DFT results

Within rVV10, Si3H12AlN (R3m, rhombohedral) is found to have an elastic constant C44 of 4.68 GPa.